Calculated properties

When a nitrogen self-interstitial in InGa2N3 (space group Cmc21) (assuming phase equilibrium with the bulk decomposition products) is calculated with r2SCAN with HSE06 band edges (remark: further charges may be stable), the formation energy E_f of the defect with charge +3 for a Fermi level at the top of the valence band is 1.79 eV.
When an oxygen self-interstitial in CeHf3O8 (space group P-1) (in the growth limit that most favours this defect) is calculated with r2SCAN with HSE06 band edges, the formation energy E_f of the defect with charge +2 for a Fermi level at the top of the valence band is 0.82 eV and the formation energy E_f of the defect with charge +1 for a Fermi level at the top of the valence band is 1.51 eV.
We ran r2SCAN with HSE06 band edges on Al on Zn's site in ZnRh2O4 (space group Fd-3m) (in the growth that favours it most) (remark: further charges may be stable) and found that its formation energy E_f of the defect with charge +1 for a Fermi level at the top of the valence band is -0.20 eV.
When a magnesium-for-indium substitution in IGZO (space group R3m) (in the growth limit that most favours this defect) is calculated with r2SCAN with HSE06 band edges, the formation energy E_f of the defect with charge +1 for a Fermi level at the top of the valence band is 2.05 eV.